Compound	Symmetry	Case	Method	Remark	Result
Ag2AuVS4	No. 121	(100) facet, t_film = 13.8 Å	HSE06 hybrid DFT	-	calculated band gap 0.68 eV
FePd6In	No. 123	nickel-for-iron substitution, sublattice concentration 1/4	r2SCAN meta-GGA	-	substitution energy 0.87 eV
In3Al3P5As	No. 1	-	TM	-	calculated widest gap near the Fermi level 1.527 eV; calculated gap between filled and empty levels 1.527 eV
Ta2MoCo9	No. 164	(0001) facet, t_film = 6.2 Å	HSE06 hybrid DFT	doubtful	work function 4.98 eV
ZnAs2	P21/c	In substituting for Zn (site 2 of 2), 1 in 16	vdW-DF-cx	-	calculated gap between filled and empty levels 0.000 eV
WCr2	No. 139	-	r2SCAN meta-GGA	-	calculated band gap 0.00 eV
CrN2	P-6m2	neutral Cr vacancy, 36-atom cell	r2SCAN meta-GGA	-	mean outward shift of the defect site's first shell of neighbours 0.108 Å; largest shift of a host atom 0.113 Å
VMnGaC	P-3m1	Ti substituting for Mn, 1 in 8	r2SCAN meta-GGA	-	density of states within about 0.4 eV of the Fermi level 0.457 states/eV per atom; spin polarisation near the Fermi level -3.51 %; net spin moment of the cell 18.81 μB; largest spin moment on one atom 2.806 μB